Calculated properties

Compound, Space group, Method, Activation energy for dissociative chemisorption of H₂O(g) (ML potential energies and geometries) [eV], Activation energy for H₂O* dissociation (ML potential energies and geometries) [eV]
diruthenium phosphide(210), #62, "PET-MAD (on structures that it relaxed, not DFT)", 0.03, 0.70
titanium diphosphide(210), #62, "PET-MAD (on structures that it relaxed, not DFT)", 0.00, 0.57